First-principles data

Task: estimate the RPBE//r2SCAN+rVV10 result for the etch step F2(g) → F (on a further Ge) + F (on its neighbour Si and the site's own Ge), with the surface's Si-Ge (the named bond) parted (the first reaction of F2 near the Ge-Si back bond of (*Si)2(*SiF)GeF) on Si0.5Ge0.5(100)(2×1) with one F per dimer atom (near the site: one Si atom starts bonded to Si at 2.35, Ge at 2.39, Ge at 2.40, Ge at 2.40 Å, 1.22 nm² cell) (remark: not checked against measurements; one random arrangement of the alloy).
Answer: E_ads before reaction (negative = bound) 0.18 eV and ΔE from the separated reactants to the product -4.16 eV

Task: estimate the ωB97X-D3(BJ) result for the NbBr5 + SiH2Cl2 → Nb(SiHCl2)Br4 + HBr silylation transition state in the gas phase (singlet path).
Answer: r(H–Br) for the bond being formed 1.50 Å and Mayer bond index for the forming H-Br bond 0.68